Calculated properties

With RPBE + transition-state theory with a kT/h prefactor, we obtain for a near-interface As dangling bond backed by Al, Ga and In (one each) in an Al2O3 on As-terminated In0.5Ga0.5As(001) stack (1.1 Å into the In0.5Ga0.5As from interface 1, the upper As-terminated (001) face of In0.5Ga0.5As against Al2O3, total charge 0, reaction: among the atoms of As• + HF, a step that breaks F-H and forms As-H) (remark: one path at one site in one model; a more direct path may be much lower; not checked against measurements) a log10 of the ZPE-corrected reverse rate constant in s⁻¹ at 125 °C of 4.9 and a log10 of the ZPE-corrected reverse rate constant in s⁻¹ at 400 °C of 8.4.
With HISS + transition-state theory with a kT/h prefactor, we obtain for a near-interfacial In DB backed by one O and two As in the HfO2/InAs(001) heterostructure (In-terminated substrate) (0.3 Å into the InAs from interface 1, the upper cation-terminated (001) face of InAs against HfO2, total charge 0, reaction: In• + HF → In-F + H) (remark: one path at one site in one model; the released atom ends up bonded, not free; not checked against measurements) a log10 of the ZPE-corrected reverse rate constant in s⁻¹ at 125 °C of 2.0 and a log10 of the ZPE-corrected reverse rate constant in s⁻¹ at 400 °C of 6.7.
With r2SCAN + transition-state theory with a kT/h prefactor, we obtain for O-vacancy defect near the interface of an amorphous SiO2 film on amorphous InGaZnO4 (3.1 Å into the amorphous InGaZnO4 from interface 2, total charge 0, reaction: the O vacancy + H2 → 2 H on its cations) (remark: one path at one site in one model; an end point may not be fully relaxed; more than one step, with one saddle converged; the path dips below its end; not checked against measurements) a log10 of the ZPE-corrected reverse rate constant in s⁻¹ at 125 °C of -0.4 and a log10 of the ZPE-corrected reverse rate constant in s⁻¹ at 400 °C of 5.3.
Calculations on a regular O atom near the interface of amorphous Al2O3 on amorphous InGaZnO4 (3.2 Å into the amorphous Al2O3 from interface 1, total charge +1, reaction: O-H → H on another O, sought towards the channel's middle) with HSE06 + transition-state theory with a kT/h prefactor (remark: one path at one site in one model; the products have a lower arrangement; not checked against measurements) yield a log10 of the ZPE-corrected reverse rate constant in s⁻¹ at 125 °C of 5.5 and a log10 of the ZPE-corrected reverse rate constant in s⁻¹ at 400 °C of 8.8.
With r2SCAN+rVV10 + transition-state theory with a kT/h prefactor, we obtain for an unsaturated bond on a Si atom bonded to three O atoms, close to the interface of SiO2 on Si0.75Ge0.25(001) strained to match Si (3.6 Å into the amorphous SiO2 from interface 2, total charge 0, reaction: Si• + HCl → Si-Cl + H) (remark: one path at one site in one model; the released atom ends up bonded, not free; an end point may not be fully relaxed; more than one step, with one saddle converged; not checked against measurements) a log10 of the ZPE-corrected reverse rate constant in s⁻¹ at 125 °C of -8.7 and a log10 of the ZPE-corrected reverse rate constant in s⁻¹ at 400 °C of 0.4.
Calculations on a dangling bond of Si3≡Si• type near the Si(001)/Si2N2O interface (1.0 Å into the Si from interface 2, total charge 0, reaction: Si• + H2 → Si-H + H) with HISS + transition-state theory with a kT/h prefactor (remark: one path at one site in one model; the released atom ends up bonded, not free; an end point may not be fully relaxed; the path dips below its end; the same calculation in HSE06 missed its lab check) yield a log10 of the ZPE-corrected reverse rate constant in s⁻¹ at 125 °C of 2.9 and a log10 of the ZPE-corrected reverse rate constant in s⁻¹ at 400 °C of 7.2.
With HISS + transition-state theory with a kT/h prefactor, we obtain for an O vacancy near the amorphous-Al2O3/bixbyite-In2O3(001) interface (7.3 Å into the bixbyite In2O3 from interface 1, total charge 0, reaction: the O vacancy + H2 → 2 H on its cations) (remark: one path at one site in one model; an end point may not be fully relaxed; may include a change elsewhere in the stack; not checked against measurements) a log10 of the ZPE-corrected reverse rate constant in s⁻¹ at 125 °C of -7.6 and a log10 of the ZPE-corrected reverse rate constant in s⁻¹ at 400 °C of 1.0.
With r2SCAN + transition-state theory with a kT/h prefactor, we obtain for O-vacancy defect near the interface of an amorphous HfO2 film on amorphous InGaZn4O7 (0.6 Å into the amorphous InGaZn4O7 from interface 1, total charge 0, reaction: the O vacancy + H2 → 2 H on its cations) (remark: one path at one site in one model; the H2 is bound to the site; the products have a lower arrangement; not checked against measurements) a log10 of the ZPE-corrected reverse rate constant in s⁻¹ at 125 °C of -3.6 and a log10 of the ZPE-corrected reverse rate constant in s⁻¹ at 400 °C of 3.4.
With HSE06 + transition-state theory with a kT/h prefactor, we obtain for a Si dangling bond with two Ge back bonds and one Si back bond near the interface between a HfO2/SiO2 stack and Si0.75Ge0.25(001) strained to the Si lattice constant (0.6 Å into the Si0.75Ge0.25 from interface 4, the lower (001) face of Si0.75Ge0.25 against SiO2, total charge 0, reaction: Si-H → bare Si + H on a nearby anion) (remark: one path at one site in one model; the products have a lower arrangement; this method missed its lab check) a log10 of the ZPE-corrected reverse rate constant in s⁻¹ at 125 °C of 8.3 and a log10 of the ZPE-corrected reverse rate constant in s⁻¹ at 400 °C of 10.4.
Calculations on a twofold-coordinated N with a dangling bond (bonded to two Si) near Si3N4/GaN interfaces on polar GaN faces (2.4 Å into the amorphous Si3N4 from interface 2, the N face, (000-1), of GaN against Si3N4, total charge 0, reaction: N-H + H′2 → N-H′ + HH′) with RPBE + transition-state theory with a kT/h prefactor (remark: one path at one site in one model; an end point may not be fully relaxed; more than one step, with one saddle converged; not checked against measurements) yield a log10 of the ZPE-corrected reverse rate constant in s⁻¹ at 125 °C of -0.7 and a log10 of the ZPE-corrected reverse rate constant in s⁻¹ at 400 °C of 5.1.
With HSE06 + transition-state theory with a kT/h prefactor, we obtain for a regular N atom near the interface of nitrided SiO2 on the polar faces of 4H-SiC (1.1 Å into the amorphous SiO2 from interface 1, the Si face, (0001), of 4H-SiC against nitrided SiO2, total charge +1, reaction: H in a bond of the channel → H on the interface's N) (remark: one path at one site in one model; the products have a lower arrangement; not checked against measurements) a log10 of the ZPE-corrected reverse rate constant in s⁻¹ at 125 °C of -1.1 and a log10 of the ZPE-corrected reverse rate constant in s⁻¹ at 400 °C of 4.9.
With HISS + transition-state theory with a kT/h prefactor, we obtain for O-vacancy defect near the interface of an amorphous HfO2 film on amorphous InGaZnO4 (0.0 Å into the amorphous HfO2 from interface 1, total charge +1, reaction: H in the O vacancy → the vacancy + H on a nearby anion) (remark: one path at one site in one model; an end point may not be fully relaxed; may include a change elsewhere in the stack; more than one step, with one saddle converged; not checked against measurements) a log10 of the ZPE-corrected reverse rate constant in s⁻¹ at 125 °C of -3.2 and a log10 of the ZPE-corrected reverse rate constant in s⁻¹ at 400 °C of 3.6.
Calculations on ordinary oxygen site in the vicinity of the interface of amorphous HfO2 on amorphous In3GaZn2O8 (3.9 Å into the amorphous In3GaZn2O8 from interface 2, total charge +1, reaction: O-H → H on another O, sought towards the channel's middle) with HSE06 + transition-state theory with a kT/h prefactor (remark: one path at one site in one model; the products have a lower arrangement; not checked against measurements) yield a log10 of the ZPE-corrected reverse rate constant in s⁻¹ at 125 °C of 1.0 and a log10 of the ZPE-corrected reverse rate constant in s⁻¹ at 400 °C of 6.1.
With r2SCAN + transition-state theory with a kT/h prefactor, we obtain for a Si dangling bond (backed by three Si, a model of the Pb1 centre) near the interface of Si4O5N2 on Si(001) (1.0 Å into the Si from interface 2, total charge 0, reaction: Si-H → bare Si + H in a nearby bond) (remark: one path at one site in one model; the products have a lower arrangement; the same calculation in HSE06 missed its lab check) a log10 of the ZPE-corrected reverse rate constant in s⁻¹ at 125 °C of 9.5 and a log10 of the ZPE-corrected reverse rate constant in s⁻¹ at 400 °C of 11.1.
With r2SCAN + transition-state theory with a kT/h prefactor, we obtain for an O vacancy near the interface of SiO2 on the polar faces of GaN (1.2 Å into the amorphous SiO2 from interface 1, the Ga face, (0001), of GaN against SiO2, total charge +1, reaction: H in the O vacancy → the vacancy + H on a nearby anion) (remark: one path at one site in one model; the products have a lower arrangement; not checked against measurements) a log10 of the ZPE-corrected reverse rate constant in s⁻¹ at 125 °C of -2.6 and a log10 of the ZPE-corrected reverse rate constant in s⁻¹ at 400 °C of 4.0.
Calculations on a Si dangling bond (backed by three Si, a model of the Pb1 centre) near the interface of (001) silicon with a SiO2 overlayer (0.6 Å into the Si from interface 2, total charge 0, reaction: Si-H + HF → Si-F + H2) with HSE06 + transition-state theory with a kT/h prefactor (remark: one path at one site in one model; the products have a lower arrangement; not checked against measurements) yield a log10 of the ZPE-corrected reverse rate constant in s⁻¹ at 125 °C of -12.0 and a log10 of the ZPE-corrected reverse rate constant in s⁻¹ at 400 °C of -1.6.
Calculations on a regular O atom near the interface of amorphous Al2O3 on β-Ga2O3(-201) (5.0 Å into the amorphous Al2O3 from interface 1, total charge +1, reaction: O-H → H on another O, sought towards the channel's middle) with r2SCAN + transition-state theory with a kT/h prefactor (remark: one path at one site in one model; the products have a lower arrangement; not checked against measurements) yield a log10 of the ZPE-corrected reverse rate constant in s⁻¹ at 125 °C of 7.2 and a log10 of the ZPE-corrected reverse rate constant in s⁻¹ at 400 °C of 9.8.
Calculations on a Ga dangling bond (backed by three N) near the interface of Al2O3 on Al0.25Ga0.75N(0001) (0.9 Å into the Al0.25Ga0.75N from interface 1, the Ga face, (0001), of Al0.25Ga0.75N against Al2O3, total charge 0, reaction: Ga-H + HF → Ga-F + H2) with r2SCAN+rVV10 + transition-state theory with a kT/h prefactor (remark: one path at one site in one model; an end point may not be fully relaxed; the products have a lower arrangement; not checked against measurements) yield a log10 of the ZPE-corrected reverse rate constant in s⁻¹ at 125 °C of 2.4 and a log10 of the ZPE-corrected reverse rate constant in s⁻¹ at 400 °C of 6.9.
Calculations on a regular Si-Ge bond near the interface of SiO2 on Ge(001) (0.2 Å into the amorphous SiO2 from interface 2, total charge 0, reaction: Si-Ge + H2 → Si-H + H-Ge) with HSE06 + transition-state theory with a kT/h prefactor (remark: one path at one site in one model; not checked against measurements) yield a log10 of the ZPE-corrected reverse rate constant in s⁻¹ at 125 °C of -2.4 and a log10 of the ZPE-corrected reverse rate constant in s⁻¹ at 400 °C of 4.1.